## SrCuF4 (strontium copper fluoride) (I4/mcm)
DFT-HSE06 results
magnetization M: 0.00 μB/atom

## Ca2FeGaO5 (calcium iron gallium oxide) (Ima2)
DFT-r2SCAN results
maximum local magnetic moment: 3.76 Bohr magnetons
Js: 0.00 T
energetic preference for ferromagnetism over the lowest-lying alternative ordering: -227 meV per magnetic atom

## Pa2O5 (protactinium oxide) (R-3m)
DFT-r2SCAN results
cell volume per atom: 11.4 Å³ per atom

## perovskite LaScO3
DFT-r2SCAN results
volumetric mass density: 5.78 g cm⁻³
decomposition energy ΔEd (compound minus competing phases): -63 meV per atom
cohesive energy of the solid: 7.13 eV atom⁻¹
experimental value: density = 5.786 g/cm³ (perovskite, from unit-cell volume)

## BaSrCo2O5 (P4/mbm)
r2SCAN+U results
maximum local magnetic moment: 2.72 Bohr magnetons
Js: 0.00 T
energetic preference for ferromagnetism over the lowest-lying alternative ordering: -253 meV per magnetic atom

## Pd-Pt-Ga-Al compound PdPt4Ga2Al (Pbam)
DFT-PBE results
magnetization M: 0.00 μB/atom

## MnCrF4 (I41md)
DFT-r2SCAN results
maximum local magnetic moment: 4.22 Bohr magnetons
Js: 0.15 T
energetic preference for ferromagnetism over the lowest-lying alternative ordering: -10 meV per magnetic atom

## Ti2B2C (P6_3/mmc)
DFT-PBE results
formation energy per atom: -0.96 eV atom⁻¹